Calculated properties

We ran TASK on oxygen-vacancy–sulfur complex near the interface of an amorphous SiO2 film on amorphous InGaZnO4 (at a depth of 1.3 Å in amorphous InGaZnO4 from interface 1) (remark: one site in one model; a metastable level in HSE06; the glass itself may hold the carrier; includes a wider rearrangement of the stack; the same calculation in HSE06 missed its lab check) and found that its transition level above valence band of amorphous InGaZnO4 (+3/+2) is 0.26 eV and its transition level above valence band of amorphous InGaZnO4 (+1/0) is 0.12 eV.

When V_O near the a-Al2O3/a-InGaZnO4 interface (distance to interface 1 = 2.0 Å, in a-Al2O3, nearest neighbors 2 × Al, 1 × In) is calculated with TASK (remark: one site in one model; one charge is only metastable; a lower structure may be missing; the same calculation in HSE06 missed its lab check), the transition level above valence band of amorphous InGaZnO4 (+2/+1) is 2.71 eV.